Simulation summary

## reactant complex (RC) for the ligand-exchange reaction NbI₅ + AlH₃ → NbHI₄ + AlH₂I in the gas phase, spin-zero state
ωB97M-V//ωB97X-D3(BJ) results
remark: not checked against measurements
enthalpy at 298 K with respect to the infinitely separated reactants: -39.6 kJ mol⁻¹

## intermediate in the gas-phase ligand-exchange reaction WOF₄ + Al(CH₃)₃ → WO(CH₃)F₃ + Al(CH₃)₂F, singlet state, old and new bonds both present
PW6B95-D3(BJ)//ωB97X-D3(BJ) (ωB97X-V for some structures) results
remark: not checked against measurements
enthalpy at 298 K with respect to the infinitely separated reactants: -73.2 kJ mol⁻¹

## gas-phase complex formed between HfCl₄ and SiH₃NHSiH₃ before they react to yield Hf(N(SiH₃)₂)Cl₃ and HCl, singlet; second reactant: a molecular model of an imide bridge; surface modeled: silicon nitride
PBE0-D3(BJ)//ωB97X-D3(BJ) results
remark: not checked against measurements
enthalpy at 298 K with respect to the infinitely separated reactants: -60.5 kJ mol⁻¹

## post-abstraction complex for MoOF₄ + SiH₃ → MoOF₃ + SiH₃F (gas phase), spin-1/2 state
ωB97M-V//ωB97X-D3(BJ) results
remark: not checked against measurements
enthalpy at 298 K with respect to the infinitely separated reactants: -274.1 kJ mol⁻¹

## reactant complex of the gas-phase reaction Hf(MeCp)2(CH3)2 + Si(O)(OSiH3)2 → Hf(OSi(CH3)(OSiH3)2)(MeCp)2(CH3), singlet; second reactant: a molecular model of a silanone, which is an Si=O; surface modeled: silica
PBE0-D3(BJ)//ωB97X-D3(BJ) results
remark: not checked against measurements
enthalpy at 298 K with respect to the infinitely separated reactants: -116.4 kJ mol⁻¹

## reactant complex of the gas-phase reaction MoH2Cp2 + Si(OH)(NH2)3 → MoH(OSi(NH2)3)Cp2 + H2, singlet; second reactant: a molecular model of a silanol on nitride; surface modeled: silicon nitride
PBE0-D3(BJ)//ωB97X-D3(BJ) results
remark: not checked against measurements
enthalpy at 298 K with respect to the infinitely separated reactants: -38.4 kJ mol⁻¹

## the reactant complex of the gas-phase ligand exchange Al(CH3CH(CH3)O)(CH3)2 + AlH3 → AlH(CH3)2 + AlH2(CH3CH(CH3)O), singlet
PBE0-D3(BJ)//ωB97X-D3(BJ) results
remark: not checked against measurements
enthalpy at 298 K with respect to the infinitely separated reactants: -115.2 kJ mol⁻¹

## the product complex of the gas-phase silylation Rh(CH2CHCH2)3 + SiH4 → Rh(CH2CHCH2)2(SiH3) + CH3CHCH2, singlet
ωB97M-V//ωB97X-D3(BJ) results
remark: not checked against measurements
enthalpy at 298 K with respect to the infinitely separated reactants: -81.7 kJ mol⁻¹

## the product complex of the gas-phase protolysis NiCp2 + HI → NiCpI + CpH, triplet
PBE0-D3(BJ)//ωB97X-D3(BJ) results
remark: not checked against measurements
enthalpy at 298 K with respect to the infinitely separated reactants: -49.6 kJ mol⁻¹

## reactant complex of the gas-phase reaction Hf(N(CH3)2)3Cp + C6H5OH → Hf(OC6H5)(N(CH3)2)2Cp + HN(CH3)2, singlet; second reactant: a molecular model of a phenolic hydroxyl; surface modeled: an oxidised carbon mask, or a resist
PBE0-D3(BJ)//ωB97X-D3(BJ) results
remark: not checked against measurements
enthalpy at 298 K with respect to the infinitely separated reactants: -41.6 kJ mol⁻¹

## precursor complex for gas-phase conversion of SiCl₃(CH₂CH₂CH₃) and Si(NH₂)(OSiH₃)₃ into SiCl₂(NH₂)(CH₂CH₂CH₃) and SiCl(OSiH₃)₃, singlet; second reactant: a molecular model of an amino group on oxide; surface modeled: silicon oxynitride
r2SCAN-D4//ωB97X-D3(BJ) results
remark: not checked against measurements
enthalpy at 298 K with respect to the infinitely separated reactants: -22.1 kJ mol⁻¹

## encounter complex of WF₆ and HN(CH₃)₂ in the gas-phase protolysis yielding W(N(CH₃)₂)F₅ and HF, spin-zero state
PW6B95-D3(BJ)//ωB97X-D3(BJ) results
remark: not checked against measurements
enthalpy at 298 K with respect to the infinitely separated reactants: -63.8 kJ mol⁻¹

## intermediate in the addition reaction MoOCl₄ + BH₃ → MoH(BH₂O)Cl₄ in the gas phase, singlet state, old and new bonds both present
ωB97M-V//ωB97X-D3(BJ) results
remark: not checked against measurements
enthalpy at 298 K with respect to the infinitely separated reactants: -27.6 kJ mol⁻¹

## reactant complex of the gas-phase abstraction Pt(acac)2 + OH → Pt(CH3C(O)CHC(CH2)O)(acac) + H2O, doublet; acac: acetylacetonate
PW6B95-D3(BJ)//ωB97X-D3(BJ) results
remark: not checked against measurements
enthalpy at 298 K with respect to the infinitely separated reactants: -27.9 kJ mol⁻¹

## precursor complex for gas-phase conversion of Si(CH₃)₃(OCH₃) and Si(O)(OSiH₃)₃ into Si(CH₂)(CH₃)₂(OCH₃) and Si(OH)(OSiH₃)₃, doublet; second reactant: a molecular model of a non-bridging oxygen, which is an Si-O radical; surface modeled: silica
r2SCAN-D4//ωB97X-D3(BJ) results
remark: not checked against measurements
enthalpy at 298 K with respect to the infinitely separated reactants: -47.3 kJ mol⁻¹

## pre-reactive complex for the silylation reaction RhCl₃ + SiH₄ → Rh(SiH₃)Cl₂ + HCl in the gas phase, spin-zero state
ωB97M-V//ωB97X-D3(BJ) results
remark: not checked against measurements; a ground state's spin is unsure
enthalpy at 298 K with respect to the infinitely separated reactants: -74.7 kJ mol⁻¹

## reactant complex of the gas-phase protolysis MoO2Cl2 + CH3CH(CH3)OH → MoO2(CH3CH(CH3)O)Cl + HCl, spin-zero state
ωB97M-V//ωB97X-D3(BJ) results
remark: not checked against measurements
enthalpy at 298 K with respect to the infinitely separated reactants: -49.7 kJ mol⁻¹

## reactant complex of the gas-phase reaction Mo(MeCp)(CO)2(NO) + SiH(NH2)3 → MoH(CO)2(NO) + Si(NH2)3(cyclo[C(CH3)CHCHCHCH]), singlet; second reactant: a molecular model of a hydride on nitride; surface modeled: silicon nitride
r2SCAN-D4//ωB97X-D3(BJ) results
remark: not checked against measurements
enthalpy at 298 K with respect to the infinitely separated reactants: -17.9 kJ mol⁻¹

## the reactant complex of the gas-phase abstraction NbF5 + SiH3 → NbF4 + SiH3F, doublet
PW6B95-D3(BJ)//ωB97X-D3(BJ) results
remark: not checked against measurements
enthalpy at 298 K with respect to the infinitely separated reactants: -21.9 kJ mol⁻¹

## reactant complex of the gas-phase reaction Mo(MeCp)(CO)(NO) + Si(OH)2(OSiH3)2 → MoH(OSi(OH)(OSiH3)2)(MeCp)(CO)(NO), singlet; second reactant: a molecular model of a geminal silanol; surface modeled: silica
PBE0-D3(BJ)//ωB97X-D3(BJ) results
remark: not checked against measurements
enthalpy at 298 K with respect to the infinitely separated reactants: -172.5 kJ mol⁻¹

## product complex of the gas-phase reaction Si(CH3)3(NHSi(CH3)3) + Si(OH)2(OSiH3)2 → Si(CH3)3(OSi(OH)(OSiH3)2) + Si(CH3)3(NH2), singlet; second reactant: a molecular model of a geminal silanol; surface modeled: silica
PW6B95-D3(BJ)//ωB97X-D3(BJ) results
remark: not checked against measurements
enthalpy at 298 K with respect to the infinitely separated reactants: -103.5 kJ mol⁻¹

## pre-reaction complex of the gas-phase addition MoO₂I₂ + HCHO → Mo(HCOO)(OH)I₂, spin-zero state
r2SCAN-D4//ωB97X-D3(BJ) results
remark: not checked against measurements
enthalpy at 298 K with respect to the infinitely separated reactants: -26.6 kJ mol⁻¹

## HfCl₄···SiH₃OSiOSiH₃ pre-reactive complex leading to Hf(SiCl(OSiH₃)₂)Cl₃ in the gas phase, singlet; second reactant: a molecular model of a twofold Si, which is a silylene; surface modeled: silica
PBE0-D3(BJ)//ωB97X-D3(BJ) results
remark: not checked against measurements
enthalpy at 298 K with respect to the infinitely separated reactants: -69.9 kJ mol⁻¹

## reactant complex of the gas-phase abstraction Ir(MeCp)(chd) + CH3 → Ir(cyclo[C(CH2)CHCHCHCH])(chd) + CH4, doublet; chd: 1,3-cyclohexadiene
r2SCAN-D4//ωB97X-D3(BJ) results
remark: not checked against measurements
enthalpy at 298 K with respect to the infinitely separated reactants: -2.0 kJ mol⁻¹

## the product complex of the gas-phase reaction Ru(EtCp)(dmpd) + Si(NH2)4 → Ru(NHSi(NH2)3)(dmpd) + EtCpH, singlet; second reactant: a molecular model of an amino group; surface modeled: silicon nitride; EtCpH: 1-ethylcyclopentadiene, dmpd: 2,4-dimethylpentadienyl
PW6B95-D3(BJ)//ωB97X-D3(BJ) results
remark: not checked against measurements
enthalpy at 298 K with respect to the infinitely separated reactants: 124.8 kJ mol⁻¹

## product complex (PC) for the ligand exchange MoO₂Br₂(g) + Al(CH₃)₃(g) → MoO₂(CH₃)Br(g) + Al(CH₃)₂Br(g), spin-zero state
PBE0-D3(BJ)//ωB97X-D3(BJ) results
remark: not checked against measurements
enthalpy at 298 K with respect to the infinitely separated reactants: -140.2 kJ mol⁻¹

## product complex (PC) for the ligand exchange Al(CH₃)₂Cl(g) + Si₂H₆(g) → AlH(CH₃)Cl(g) + CH₃SiH₂SiH₃(g), spin-zero state
PW6B95-D3(BJ)//ωB97X-D3(BJ) results
remark: not checked against measurements
enthalpy at 298 K with respect to the infinitely separated reactants: -25.1 kJ mol⁻¹

## gas-phase adduct of TiBr₄ with N₂H₄ preceding protonolysis to Ti(NH₂NH)Br₃ and HBr, spin-zero state
ωB97M-V//ωB97X-D3(BJ) results
remark: not checked against measurements
enthalpy at 298 K with respect to the infinitely separated reactants: -80.8 kJ mol⁻¹

## reactant complex (RC) of the oxidative addition MoCl₄(g) + NH₃(g) → MoH(NH₂)Cl₄(g), on the triplet surface
PW6B95-D3(BJ)//ωB97X-D3(BJ) results
remark: not checked against measurements
enthalpy at 298 K with respect to the infinitely separated reactants: -100.1 kJ mol⁻¹

## reactant complex of the gas-phase oxidative addition Ru(C2H5)Cp(CO) + Si2H6 → Ru(C2H5)(SiH3)2Cp(CO), spin-zero state
r2SCAN-D4//ωB97X-D3(BJ) results
remark: not checked against measurements
enthalpy at 298 K with respect to the infinitely separated reactants: -104.7 kJ mol⁻¹

## an intermediate of the gas-phase oxidative addition IrCp(CO) + SiH2Cl2 → IrH(SiHCl2)Cp(CO), triplet, with both the old and the new bonds, off the path
ωB97M-V//ωB97X-D3(BJ) results
remark: not checked against measurements; strong spin-orbit coupling is left out
enthalpy at 298 K with respect to the infinitely separated reactants: -11.6 kJ mol⁻¹

## product complex of the gas-phase ligand exchange Sc(MeCp)3 + AlH3 → ScH(MeCp)2 + AlH2(MeCp), spin-zero state
r2SCAN-D4//ωB97X-D3(BJ) results
remark: not checked against measurements
enthalpy at 298 K with respect to the infinitely separated reactants: -152.1 kJ mol⁻¹